Simulation summary

compound & symmetry & system & measured & method & remark & result \\
\hline
B$_2$LaPt$_6$ & R$\bar{3}$m, #166 & - & - & r2SCAN & - & compression modulus 192 GPa \\
AlGaSb$_2$ & R3m, #160 & - & - & HSEsol & - & calculated direct band gap 1.04 eV; calculated fundamental gap including spin–orbit effects 0.81 eV; density ρ 4.97 g cm⁻³; energy relative to the most stable decomposition products 3 meV/atom \\
In3VO7 & P21/c & - & - & r²SCAN+U & - & compression modulus 118 GPa \\
In$_3$Mg$_3$Y$_2$ & Pmmm, #47 & - & - & r²SCAN+rVV10 & - & shear modulus of elasticity 39 GPa; modulus of elasticity in tension 96 GPa \\
Au$_5$Ca$_2$Zn$_5$ & Pmmm, #47 & (120) slab & - & r2SCAN & - & surface energy σ 0.94 J/m^2 \\
BaAu2 & P6/mmm & - & - & r2SCAN & - & density ρ 10.36 g cm⁻³; energy relative to the most stable decomposition products -64 meV/atom; cohesive energy per atom 3.76 eV per atom; total DOS at the Fermi energy 0.29 per eV per atom \\
Ag$_3$BiSe$_4$ & C2/m, #12 & (021) slab & - & r²SCAN+rVV10 & - & WF 5.12 eV \\
TiVAl2 & P4/mmm & (110) surface & - & r2SCAN & - & WF 4.17 eV \\
Au$_4$CaPd$_2$ & I4/mmm, #139 & (110) slab & - & r2SCAN & - & r²SCAN ΔE$_{ads}$(O) 0.696 eV; r2SCAN E$_{ad}$(OOH) 2.88 eV; atomic oxygen adsorption energy minus OOH adsorption energy from the r²SCAN meta-GGA -2.19 eV \\
CaMnO$_6$Si$_2$ & C2/c, #15 & - & - & r²SCAN+U & - & shear modulus of elasticity 58 GPa; modulus of elasticity in tension 147 GPa \\
AgSe$_2$Tb & I4$_1$md, #109 & - & - & r²SCAN, averaged at 300 K, over all directions & - & avg. m$_h$* 0.48 m_0 \\
MgS$_3$Zn$_2$ & Cmc2$_1$, #36 & - & - & DD-r²SCANH with spin-orbit coupling & - & calculated E$_{gap}$ 4.58 eV \\
PdAuSn2 & P-3m1 & - & - & r2SCAN & - & density ρ 10.54 g cm⁻³; energy relative to the most stable decomposition products -11 meV/atom; cohesive energy per atom 3.84 eV per atom; total DOS at the Fermi energy 0.32 per eV per atom \\
N$_6$Ta$_3$Y & P2$_1$/m, #11 & (10$\bar{3}$) slab & - & r2SCAN & - & valence band maximum below the vacuum level 5.27 eV \\
CuMgPd$_2$ & I4/mmm, #139 & (100) slab & - & r2SCAN & - & WF 4.31 eV \\
Sc$_2$TeY & Cmcm, #63 & - & - & r2SCAN & - & elongation of the Wulff polyhedron 1; equilibrium crystal shape (ECS) flatness 1.011; Wulff area ratio A$_{hkl}$/A$_{total}$ for the dominant form 44 %; surface energy weighted by Wulff facet area fractions 0.98 J/m^2; nanoparticle formation energy (size 5 nm) -0.534 eV per atom; Wulff crystal sphericity 0.95 \\
Cu$_2$Gd$_2$Tl & Cmmm, #65 & - & - & r2SCAN & - & largest site-resolved magnetic moment 7.18 μB; μ$_{0M}$ 1.61 T; magnitude of the spin polarisation P at the Fermi energy 20 %; energy of the lowest non-ferromagnetic order relative to the ferromagnetic state 5 meV per magnetic atom \\
wurtzite MgTe & P63mc & (11-20) surface & - & the study of adsorption in HSE06+D4 (starting from r²SCAN+rVV10's structures) & - & CO adsorption energy (HSE06+D4) -0.51 eV \\
AgHf$_8$O$_{32}$Zr$_7$ & P1, #1 & - & - & r2SCAN & the magnetic order is undecided & largest site-resolved magnetic moment 0.44 μB; μ$_{0M}$ 0.02 T; energy of the lowest non-ferromagnetic order relative to the ferromagnetic state 0.0 meV per magnetic atom \\
telluronevskite (Bi$_3$Se$_2$Te) & - & - & - & HSE06 & - & cell volume per atom 33.0 A^3/atom \\
C$_8$CuGa$_7$V$_{16}$ & P$\bar{6}$m2, #187 & NM calculation & - & r2SCAN & - & density ρ 6.46 g cm⁻³; cohesive energy per atom 5.54 eV per atom; total DOS at the Fermi energy 0.539 per eV per atom \\
wurtzite-derived magnesium germanium nitride & - & - & density = 4.41 g/cm³ (X-ray density, X-ray powder diffraction) & r²SCAN+rVV10 & - & density ρ 4.44 g cm⁻³; energy relative to the most stable decomposition products -258 meV/atom; cohesive energy per atom 4.66 eV per atom \\
antiperovskite Mg$_3$NSb & - & - & - & r2SCAN & - & cell volume per atom 16.3 A^3/atom \\
AgIn$_8$La$_2$ & P4/mmm, #123 & - & - & r2SCAN & - & density ρ 7.49 g cm⁻³; energy relative to the most stable decomposition products 6 meV/atom; cohesive energy per atom 3.17 eV per atom; total DOS at the Fermi energy 0.42 per eV per atom \\
Pd$_{13}$Te$_2$ & P$\bar{1}$, #2 & (010) slab & - & BEEF-vdW, on RPBE's structures & - & BEEF-vdW hydrogen adsorption energy E$_{ads}$ -0.36 eV; BEEF-vdW sulfur adsorption energy E$_{ads}$ -1.38 eV; hydrogen adsorption energy minus sulfur adsorption energy with the BEEF-vdW functional 1.03 eV \\
I$_5$InPb$_2$ & I4/mcm, #140 & (103) slab & - & r²SCAN+rVV10 & - & surface energy σ 0.22 J/m^2 \\
Sc$_2$Si & Pnma, #62 & - & - & r2SCAN & - & density ρ 3.19 g cm⁻³; energy relative to the most stable decomposition products 58 meV/atom; cohesive energy per atom 4.90 eV per atom; total DOS at the Fermi energy 0.45 per eV per atom \\
Hf$_{15}$O$_{32}$Si & Im$\bar{3}$m, #229 & - & - & r2SCAN & - & formation energy -3.63 eV per atom \\
Bi$_5$Cd$_2$In & Cm, #8 & - & - & RPBE & on (11−1) & double-layer capacitance (RPBE) 17.9 μF/cm²; potential of zero charge (RPBE) -0.86 V \\
HfN$_4$Zr$_2$ & Pnma, #62 & (100) slab & - & r2SCAN & - & valence band maximum below the vacuum level 5.46 eV \\
CuIr$_2$Tm$_2$ & Immm, #71 & (100) slab & - & r2SCAN & - & surface energy σ 1.76 J/m^2 \\
Pt5Cu2 & C2/c & - & - & r2SCAN & - & formation energy -0.07 eV per atom \\